Computed values

Calculations on O adsorbed on monolayer Re on Mo(110) under +4% strain with PET-MAD (a learned potential) yield an E_ads(O) at 1/4 ML of -4.49 eV, an adsorption energy of oxygen on increasing the coverage from 1/4 to 1/2 ML of -4.10 eV, a ΔE_ads(O, 1/2 → 1 ML) of -3.61 eV and an out-of-plane O vibration frequency at 1/4 monolayer of 413 cm^-1.
Calculations on a Σ5 twist (100) grain boundary in Cu with its roomy atom taken out and its tight atom taken out with r2SCAN yield an E_seg per defect of -0.512 eV, a boundary energy γ of 1.49 J m-2, a grain boundary expansion of 0.635 Å and a specific grain boundary resistance of 0.2234 fΩ m².
Calculations on O/Pt(111) after exposure to 1000 L of O2 at 250 K with kinetic Monte Carlo on BEEF-vdW (Quantum ESPRESSO) yield a Θ(O) of 0.21 ML.
With a tunnelling model on HSE06 + SOC, we obtain for substitutional P on Si site 2 (1 Zr and 4 Si neighbors) in layer 2 of the a-Zr0.50Si0.50/Si interface (sample 2) a log10 of the specific contact resistivity in Ω·cm² of -9.14.
With PET-MAD (a learned potential, unrelaxed), we obtain for S for Si in the film (site 9, with 6 Ti and 3 Si as neighbours) at a contact of amorphous Ti0.50Si0.50 on Si, sample 17 a segregation energy with respect to a bulk site of -0.901 eV.
Calculations on oxygen adsorbed on +6%-strained Pt(111) with a subsurface Ag layer with r²SCAN (VASP, four layers) yield an E_ads(O) at 1/4 ML of -2.02 eV, a work function shift at 1/4 ML coverage of -0.20 eV and an out-of-plane O vibration frequency at 1/4 monolayer of 356 cm^-1.
With r²SCAN (VASP, relaxed, force limit: 0.01), we obtain for Ga-doped a-Ti0.50(Si,Ge)0.50/Si0.5Ge0.5 contact sample 4 (dopant on Si site 1, plane 3, coordination: 3 Ge + 1 Si) a segregation energy with respect to a bulk site of -0.57 eV, an n-SBH change of 0.306 eV and a volume change on adding the dopant of -1.83 Å3.
With PET-MAD (a learned potential, unrelaxed), we obtain for sample 2 of the junction between Si0.5Ge0.5 and amorphous Ti0.33(Si,Ge)0.67 with Se in place of Ge (atomic layer 1, site 3, first coordination shell: 1 Ti, 2 Ge, 1 Si) a segregation energy with respect to a bulk site of -1.34 eV.
Calculations on the aluminum dopant replacing germanium at site 3 of atomic plane 5 (coordinated by 3 Ge and 1 Si) at the interface between Si0.5Ge0.5 and amorphous Ti0.50(Si,Ge)0.50, sample 9 with a tunnelling model on r²SCAN (VASP, relaxed, force limit: 0.01) yield a log10 of the specific contact resistivity in Ω·cm² of -9.43.
Calculations on oxygen on Rh(111), after 30 L of O2 at 200 K with PET-MAD (a learned potential) yield an adsorption energy of the last O atoms added of -1.16 eV and an average O adsorption energy of -2.27 eV.
Calculations on oxygen on Ti(0001) at -2% strain with PET-MAD (a learned potential) yield an E_ads(O) at 1/4 ML of -7.03 eV, an adsorption energy of oxygen on increasing the coverage from 1/4 to 1/2 ML of -6.98 eV, a ΔE_ads(O, 1/2 → 1 ML) of -6.24 eV and an out-of-plane O vibration frequency at 1/4 monolayer of 495 cm^-1.
With PET-MAD (a learned potential, grain ang: 18, relaxed ang: 12), we obtain for a Σ17(410) grain boundary in Cu with S for its roomy atom and S for its tight atom an E_seg per defect of -0.811 eV and a grain boundary expansion of 1.44 Å.
Calculations on a Σ13(510) grain boundary in W, second form, with F in hole 1 with PET-MAD (a learned potential) yield an E_seg per defect of -4.78 eV and a grain boundary expansion of 0.466 Å.
With LDA (SIESTA, unrelaxed, minimal basis), we obtain for a (10-11) ruthenium grain boundary with one atom removed from the small-volume site per 5-fold cell a specific grain boundary resistance of 0.3118 fΩ m².
Calculations on a Σ = 9 (114) grain boundary in W with solute N in interstitial void 1 with r²SCAN (our DFT code, relaxing) yield an E_seg per defect of -2.26 eV, a boundary energy γ of 0.934 J m-2 and a grain boundary expansion of 0.396 Å.
With HSE06, we obtain for Ge hopping along Si⁰-Si²⁺-O at a Si(001)/SiO2 interface, model A (entry 3: Si-Si 2.40 Å, Si-O-Si 126°) at +0.6% strain a net energy change on hopping of -0.301 eV and a migration barrier of 0.49 eV.
With r2SCAN, we obtain for the arsenic dopant replacing germanium at site 3 of atomic plane 5 (coordinated by 3 Ge and 1 Si) at the interface between Si0.5Ge0.5 and amorphous Ti0.50(Si,Ge)0.50, sample 9 a volume change on adding the dopant of 4.88 Å3, a remaining energy difference once the dopant is removed of 0.00037 eV and an abs(ΔV) remaining after removal of the dopant of 0.53 Å3.
Calculations on the Cu Σ5(310) GB with two C interstitials (sites 1 and 3) with PET-MAD (a learned potential) yield an E_seg per defect of -0.283 eV, a boundary energy γ of 0.496 J m-2 and a grain boundary expansion of 0.687 Å.
Calculations on sample 5 of the junction between Si0.5Ge0.5 and amorphous Ti0.50(Si,Ge)0.50 with S in place of Ge (atomic layer 1, site 4, first coordination shell: 1 Ti, 2 Ge, 2 Si) with PET-MAD (a learned potential, unrelaxed) yield a segregation energy with respect to a bulk site of -0.893 eV.
With PET-MAD (a learned potential), we obtain for the Mo Σ9(114) grain boundary (structure 2) a boundary energy γ of 2.20 J m-2 and a grain boundary expansion of -0.00782 Å.
With r²SCAN (VASP, relaxed, spin orbit: False), we obtain for substitutional In on Si site 4 (1 Ti and 4 Si neighbors) in layer 3 of the a-Ti0.50Si0.50/Si interface (sample 5) a segregation energy with respect to a bulk site of -1.41 eV, an n-SBH change of 0.194 eV and a volume change on adding the dopant of 9.64 Å3.
With PET-MAD (a learned potential, unrelaxed), we obtain for substitutional Se on Si site 1 (1 Co and 3 Si neighbors) in layer 1 of the a-Co0.50Si0.50/Si interface (sample 2) a segregation energy with respect to a bulk site of -1.12 eV.
With r²SCAN (VASP, four layers), we obtain for oxygen on a monolayer of Ru on Ir(111) an E_ads(O) at 1/4 ML of -3.06 eV, an adsorption energy of oxygen on increasing the coverage from 1/4 to 1/2 ML of -2.46 eV and a ΔE_ads(O, 1/2 → 1 ML) of -1.94 eV.
Calculations on oxygen on a monolayer of Mo on Tc on Mo(110) at -3% strain with PET-MAD (a learned potential) yield an E_ads(O) at 1/4 ML of -5.17 eV, an adsorption energy of oxygen on increasing the coverage from 1/4 to 1/2 ML of -4.80 eV, a ΔE_ads(O, 1/2 → 1 ML) of -4.26 eV and an out-of-plane O vibration frequency at 1/4 monolayer of 508 cm^-1.